gas-phase dissociative electron attachment e⁻ + GeCl3(NEtMe) → GeCl3 + NEtMe⁻ by B2GP-PLYP-D3(BJ)//ωB97X-D3(BJ) (remark: not checked against measurements) => minimum energy thermochemically required for the reaction at 0 K 2.57 eV
gas-phase dissociative electron attachment e⁻ + Cu(nacnac)(CO) → Cu(CO)⁻ (as loosely held pieces) + nacnac, nacnac: N,N'-dimethyl-2,4-pentanediiminato by r2SCAN-D4//ωB97X-D3(BJ) (remark: not checked against measurements; a ground state's spin is unsure) => minimum energy thermochemically required for the reaction at 0 K 4.15 eV
gas-phase reaction e + Rh(O)H → RhO + H⁺ + 2e by r2SCAN-D4//ωB97X-D3(BJ) (remark: not checked against measurements) => minimum energy thermochemically required for the reaction at 0 K 16.31 eV
the gas-phase dissociative electron attachment e⁻ + α-terpinene → C9H13 (SMILES C[CH]C1=CC=C(C)CC1) + CH3⁻, parent molecule: 1-isopropyl-4-methyl-1,3-cyclohexadiene by r2SCAN-D4//ωB97X-D3(BJ) (remark: not checked against measurements) => minimum energy thermochemically required for the reaction at 0 K 2.48 eV
gas-phase dissociative ionization e⁻ + styrene → Ph⁺ + C2H3 + 2 e⁻ by r2SCAN-D4//ωB97X-D3(BJ) => minimum energy thermochemically required for the reaction at 0 K 12.83 eV
gas-phase dissociative ionization e⁻ + Hf(NH2)2(NMe2) → Hf(NH2)2 + NMe2⁺ + 2 e⁻ by r2SCAN-D4//ωB97X-D3(BJ) (remark: not checked against measurements; the spin-orbit correction may lower a closed shell slightly too much; a ground state's spin is unsure; the ion is taken intact, though it has a lower isomer) => minimum energy thermochemically required for the reaction at 0 K 12.72 eV
electron-impact ion-pair formation from gas-phase FeBr(CO)4 giving Fe(CO)4⁺ and Br⁻ by PBE0-D3(BJ)//ωB97X-D3(BJ) (remark: not checked against measurements; a ground state's spin is unsure) => minimum energy thermochemically required for the reaction at 0 K 6.68 eV
gas-phase electron–BrNO collision process yielding the NBr⁺ fragment ion, a neutral O atom and 2 free electrons by PBE0-D3(BJ)//ωB97X-D3(BJ) (remark: not checked against measurements) => minimum energy thermochemically required for the reaction at 0 K 16.00 eV
electron-attachment-induced fragmentation of vapor-phase ZrClI into ZrI⁻ and neutral Cl by ωB97M-V//ωB97X-D3(BJ) (remark: not checked against measurements) => minimum energy thermochemically required for the reaction at 0 K 4.07 eV
gas-phase dissociative ionization e⁻ + AsH(OMe) → As(OMe)⁺ + H + 2 e⁻ by r2SCAN-D4//ωB97X-D3(BJ) (remark: not checked against measurements) => minimum energy thermochemically required for the reaction at 0 K 10.91 eV
the gas-phase dissociative ionization e⁻ + CrO2HEt → CrO2Et⁺ + H + 2 e⁻ by CCSD(T)//ωB97X-D3(BJ) (remark: not checked against measurements; some of this molecule's thresholds have a large triples correction) => minimum energy thermochemically required for the reaction at 0 K 11.22 eV
electron-attachment-induced fragmentation of vapor-phase TaOF3 into TaOF2⁻ and neutral F by CCSD(T)//ωB97X-D3(BJ) (remark: not checked against measurements) => minimum energy thermochemically required for the reaction at 0 K 4.63 eV
electron-impact ion-pair formation from gas-phase Ru(CO)4(PH3) producing Ru(CO)3(PH3)⁻ and CO⁺ by ωB97M-V//ωB97X-D3(BJ) (remark: not checked against measurements) => minimum energy thermochemically required for the reaction at 0 K 14.21 eV
the gas-phase ion-pair formation e⁻ + FeOCl → FeO⁺ + Cl⁻ + e⁻ by B2GP-PLYP-D3(BJ)//ωB97X-D3(BJ) (remark: not checked against measurements; a ground state's spin is unsure) => minimum energy thermochemically required for the reaction at 0 K 9.04 eV
gas-phase dissociative ionization e⁻ + Se(SiMe3)Cl → SeCl + SiMe3⁺ + 2 e⁻ by CCSD(T)//ωB97X-D3(BJ) (remark: not checked against measurements) => minimum energy thermochemically required for the reaction at 0 K 9.64 eV
the gas-phase ion-pair formation e⁻ + CuCp(PH3) → Cu(PH3)⁺ + Cp⁻ + e⁻ by PBE0-D3(BJ)//ωB97X-D3(BJ) (remark: not checked against measurements) => minimum energy thermochemically required for the reaction at 0 K 7.63 eV
dissociative electron attachment to gas-phase YO yielding O⁻ and Y by CCSD(T)//ωB97X-D3(BJ) (remark: not checked against measurements; an atom's spin-orbit lowering may be too small) => minimum energy thermochemically required for the reaction at 0 K 5.76 eV
electron-impact ion-pair formation from gas-phase TeOF3 giving TeOF2⁺ and F⁻ by B2GP-PLYP-D3(BJ)//ωB97X-D3(BJ) (remark: not checked against measurements) => minimum energy thermochemically required for the reaction at 0 K 9.52 eV
gas-phase dissociative electron attachment e⁻ + Mo(CNMe) → Mo⁻ + CNMe, CNMe: methyl isocyanide by ωB97M-V//ωB97X-D3(BJ) (remark: not checked against measurements; a ground state's spin is unsure) => minimum energy thermochemically required for the reaction at 0 K -0.14 eV
the gas-phase dissociative electron attachment e⁻ + TaF5(C2H4) → TaF4(C2H4)⁻ + F by ωB97M-V//ωB97X-D3(BJ) (remark: not checked against measurements) => minimum energy thermochemically required for the reaction at 0 K 3.03 eV
gas-phase dissociative electron attachment e⁻ + W(NtBu)2(NMe2) → W(NtBu)2⁻ + NMe2 by r2SCAN-D4//ωB97X-D3(BJ) (remark: not checked against measurements) => minimum energy thermochemically required for the reaction at 0 K 2.61 eV
gas-phase EI fragmentation pathway SiH2(NSi2H6) + e⁻ → [SiH2]⁺ + NSi2H6 + 2e⁻ by ωB97M-V//ωB97X-D3(BJ) (remark: not checked against measurements) => minimum energy thermochemically required for the reaction at 0 K 12.64 eV
gas-phase dissociative ionization e⁻ + AsH(iPr) → As(iPr) + H⁺ + 2 e⁻ by B2GP-PLYP-D3(BJ)//ωB97X-D3(BJ) (remark: not checked against measurements) => minimum energy thermochemically required for the reaction at 0 K 16.41 eV
gas-phase dissociative electron attachment e⁻ + RhCp(CO)(CNMe) → RhCp(CO) + CNMe⁻ (as loosely held pieces), CNMe: methyl isocyanide by B2GP-PLYP-D3(BJ)//ωB97X-D3(BJ) (remark: not checked against measurements; a ground state's spin is unsure) => minimum energy thermochemically required for the reaction at 0 K 2.75 eV
the gas-phase dissociative ionization e⁻ + PO(OH)2 → P(OH)2 + O⁺ + 2 e⁻ by CCSD(T)//ωB97X-D3(BJ) (remark: not checked against measurements) => minimum energy thermochemically required for the reaction at 0 K 18.89 eV
gas-phase DEA reaction C2F3I + e⁻ → C2F3 + I⁻, parent molecule: trifluoroiodoethylene by PBE0-D3(BJ)//ωB97X-D3(BJ) (remark: not checked against measurements) => minimum energy thermochemically required for the reaction at 0 K -0.10 eV
electron-attachment-induced fragmentation of vapor-phase RuCl2Br into RuCl2⁻ and neutral Br by CCSD(T)//ωB97X-D3(BJ) (remark: not checked against measurements) => minimum energy thermochemically required for the reaction at 0 K -0.77 eV
the gas-phase dissociative ionization e⁻ + SF4 → SF3⁺ + F + 2 e⁻ by CCSD(T)//ωB97X-D3(BJ) (remark: not checked against measurements) => minimum energy thermochemically required for the reaction at 0 K 12.29 eV
electron-impact ion-pair formation from gas-phase YCl3(PH3) producing YCl3⁻ and PH3⁺ by PBE0-D3(BJ)//ωB97X-D3(BJ) (remark: not checked against measurements) => minimum energy thermochemically required for the reaction at 0 K 9.05 eV
the gas-phase dissociative electron attachment e⁻ + GeH(vinyl) → GeH + C2H3⁻ by ωB97M-V//ωB97X-D3(BJ) (remark: not checked against measurements) => minimum energy thermochemically required for the reaction at 0 K 2.44 eV
gas-phase dissociative electron attachment e⁻ + HfCp(NH2)3 → HfCp(NH2)2 + NH2⁻ by B2GP-PLYP-D3(BJ)//ωB97X-D3(BJ) (remark: not checked against measurements) => minimum energy thermochemically required for the reaction at 0 K 3.75 eV
gas-phase ion-pair formation e⁻ + Te(SiMe3)F → Te(SiMe3)⁺ + F⁻ + e⁻ by CCSD(T)//ωB97X-D3(BJ) (remark: not checked against measurements) => minimum energy thermochemically required for the reaction at 0 K 8.04 eV